Calculated properties

compound & case & method & remark & result \\
\hline
a-HfO2 with 6.7 F/nm² & MoO2Cl2 adsorbed, 1.19 nm² cell & HSE06-D3(BJ)//r²SCAN+rVV10 & not checked against measurements; includes a rearrangement of the surface; one patch of a glass that a learned potential made; the slab has a lower form & ΔE_ads for the molecularly adsorbed state (negative = stable) -1.76 eV \\
clean W(110) & reaction AlCl3 → AlCl2* + Cl* at a full inhibitor layer of butanethiol (bound by BuSH → C4H9S* + ½ H2; 6.1 per nm²), 1.48 nm² cell & r²SCAN+rVV10 & not checked against measurements; the inhibitors move aside, over an unknown barrier & reaction energy from the separated reactants to the adsorbed products 0.12 eV \\
bare (100) face of TiN & MoCl5 adsorbed on a full inhibitor layer of 1-octanethiol (bound by OctSH → C8H17S* + ½ H2; 5.6 per nm²), 1.78 nm² cell & r²SCAN+rVV10 & not checked against measurements & ΔE_ads for the molecularly adsorbed state (negative = stable) -0.81 eV \\
SiOCH, modeled as methylated amorphous SiO2 with 2.8 Si-CH3 and 1.4 OH per nm² & reaction O-H* + Ru(tmm)(CO)3 → O-Ru(CO)3(tmm·H)* (Ru(tmm)(CO)3 = tricarbonyl(trimethylenemethane)ruthenium) at a full inhibitor layer of (tert-butyl)(dimethylamino)dimethylsilane (bound by SiMe2(tBu)(NMe2) + H* → SiC6H15* + C2H7N; 0.7 per nm²), 1.45 nm² cell & r²SCAN+rVV10 & not checked against measurements; one patch of a glass that a learned potential made; the slab may have a lower form & transition-state energy referenced to the reactants at infinite separation 1.21 eV; activation energy from the adsorbed state 1.78 eV; ΔETS, inhibited minus uninhibited surface, each at its best site 0.75 eV; reaction energy from the separated reactants to the adsorbed products 0.27 eV \\
clean Ru(0001) & reaction C3H4F3S* → C3H4F3* + S* at a full inhibitor layer of CF3C2H4SH (bound by CF3C2H4SH → C3H4SF3* + ½ H2; 5.7 per nm²), 1.57 nm² cell & transition-state theory on rev-vdW-DF2//r²SCAN+rVV10 & r2SCAN+rVV10 missed its lab check on layers' densities and losses; the products may lie far above their lowest places; with estimated vibrations & log10 of the rate constant of the reverse reaction in s⁻¹ at 250 °C 8.6 \\